Simulation summary

MACE-MPA-0 (machine-learned potential) predicts that Al2 Co1 Fe1 (space group P4/mmm, #123) (P4/mmm configuration, 67% heteroatomic pairs) has an energy relative to the P4/mmm order with 33% unlike pairs of 5.666 meV/atom.